Simulation summary

| Formula | Space group | Method | Calculated band-gap energy [eV] |
|---|---|---|---|
| KW2O6 | Fm-3m, no. 225 | PBEsol | 0.0 |
| RbNaPb2Te3 | R3m, no. 160 | r2SCAN | 1.6 |